DFT results

Calculations on Se (Pmc2_1, No. 26) (at 4.5 GPa) with PW91 (remark: doubtful: it includes the strain energy of another functional's geometry) yield an enthalpy relative to the C2/m structure of 3.48 meV/atom. With PBE+D3(BJ), we obtain for sapphire (Al2O3) (at 7.5 GPa) (remark: doubtful: it includes the strain energy of another functional's geometry) an enthalpy relative to the C2/m structure of -67.29 meV/atom.